Computed values

Compound & System & Theory & Remark & Result \\
\hline
α-cristobalite SiO2(101) with 4.9 single silanols per nm² & band of the rock of CH3 bonded to N (mixed with the C-C stretch of CH bonded to two C and Hf; the 2nd highest in wavenumber of 3 such; 3 modes per cell) at the reacting site after the step O-H* + HfCp(NMe2)3 → O-Hf(C5H5)(NMe2)2* + HNMe2, 1.6 nm² cell & rev-vdW-DF2 & such values missed their lab check in r2SCAN+rVV10; the product may have lower forms & intensity-weighted ⟨ν̃_harm⟩ 1127 cm⁻¹ \\
silicon (Si) & defect pair of the O interstitial and substitutional N, charge +1, Cs symmetry, local vibrational mode: the 3rd highest of 3 & PBEsol at r2SCAN's lattice & - & harmonic vibrational frequency (64-site supercell, single k-point) 549 cm⁻¹ \\